Calculated properties

Compound; System; Functional; Remark; Result
alpha-quartz SiO2; C at the Si position adjacent to Cu at an interstitial site, charge +2, spin 1/2, about C1 symmetry, nucleus: O with 2 Si at 1.62 to 1.64 Å, 2.49 Å from the atom with the most spin; r²SCAN on HSE06 geometries; in a test radical the isotropic part was over 25% off the all-electron value; "a_iso(¹⁷O) -8.07 MHz; uniaxial hyperfine constant b of the oxygen-17 nucleus (A∥ = a + 2b) -2.21 MHz"
low-density a-InGaZnO4 model with ρ = 5.53 g·cm⁻³; "In atom (bonded to 6 O; 3.83 Å from the defect) at interstitial H (charge -1; as a hydroxyl; nearest metals In at 2.5 Å, Ga at 2.6 Å, In at 2.8 Å, In at 2.8 Å and Zn at 2.9 Å)"; HSE06 on r²SCAN geometries; "such values missed their lab check, which had only other elements; a learned potential made the glass; it may ionize in a larger cell; metals trap two of the electrons, and in HSE06 such forms are almost never as stable as charge +1"; ¹¹⁵In quadrupolar coupling constant C_Q -191 MHz